formula, symmetry, case, functional, formation enthalpy [eV atom⁻¹]
Ag3 Ca5 Y1, "Amm2, no. 38", -, PBEsol, -0.17
RhSbSe4, C2/m, "sheet, 1 layer", rVV10, -0.17